First-principles data

RhSn2 (I4/mcm), Ge replacing Sn, 1-in-16 replacement / optB88-vdW / density of electronic states g(E) within roughly 0.4 eV on either side of the Fermi level 0.392 states/eV per atom
Ti2MoCo3Si3 (Amm2) / TM / density of electronic states g(E) within roughly 0.4 eV on either side of the Fermi level 0.762 states/eV per atom
AgAl4 (I4/mmm) / HSE06 (remark: doubtful) / density of electronic states g(E) within roughly 0.4 eV on either side of the Fermi level 0.310 states/eV per atom
Mg6ZnAl (P-6m2) / HSE06 / density of electronic states g(E) within roughly 0.4 eV on either side of the Fermi level 0.322 states/eV per atom
CsTlTaCl6 (P3m1) / vdW-DF-C09 / density of electronic states g(E) within roughly 0.4 eV on either side of the Fermi level 0.728 states/eV per atom
TaCo2P2 (P-3m1), Cl substituting for P, 1 in 12 / GGA-PBEsol / density of electronic states g(E) within roughly 0.4 eV on either side of the Fermi level 0.600 states/eV per atom
Zr4TiNbN6 (P3m1), neutral N vacancy (site 6 of 6), 48-atom cell / r2SCAN+SOC / density of electronic states g(E) within roughly 0.4 eV on either side of the Fermi level 0.365 states/eV per atom
BaHf3N4 (P6_3/mmc), Zr replacing Hf (site 2 of 2), 1-in-18 replacement / HSE06 / density of electronic states g(E) within roughly 0.4 eV on either side of the Fermi level 0.219 states/eV per atom
HfTiV2Ge2 (I4mm) / LDA / density of electronic states g(E) within roughly 0.4 eV on either side of the Fermi level 0.643 states/eV per atom
Mo3VSe7Te (Cm), As replacing Se (site 3 of 5), 1-in-28 replacement / HSE12 / density of electronic states g(E) within roughly 0.4 eV on either side of the Fermi level 0.265 states/eV per atom
SrRh4Ga6 (P-6m2) / r²SCAN / density of electronic states g(E) within roughly 0.4 eV on either side of the Fermi level 0.406 states/eV per atom
MoSn3S4Te4 (Cm) / AM05 / density of electronic states g(E) within roughly 0.4 eV on either side of the Fermi level 0.502 states/eV per atom